Computed values

compound	space group	system	method	remark	result
h-boron nitride	-	silicon incorporated on the boron sublattice adjacent to oxygen incorporated on the nitrogen sublattice, at the measured lattice, charge +1, spin 1/2, about Cs symmetry, nucleus: B with 3 N at 1.44 to 1.45 Å, 3.21 Å from the atom with the most spin, mean of 2 alike	hybrid DFT (HSE06)	-	quadrupole coupling eQVzz/h of ¹¹B 3.70 MHz; field-gradient asymmetry η 0.05; net spin on the atom (in its Voronoi cell) 0.006 electrons; net p spin on the atom (in its PAW sphere) 0.001 electrons
orthorhombic Si2N2O (disilicon dinitride oxide)	Cmc21	oxygen-on-nitrogen antisite defect adjacent to boron incorporated on the silicon sublattice, charge -1, spin 1/2, about C1 symmetry, nucleus: B with 1 O at 1.44 Å, 2 N at 1.54 Å and 1 Si at 2.27 Å, part of the defect and with the most spin	r²SCAN on HSE06 geometries	this charge is never the stable one	quadrupole coupling eQVzz/h of ¹¹B -0.27 MHz; net spin on the atom (in its Voronoi cell) 0.495 electrons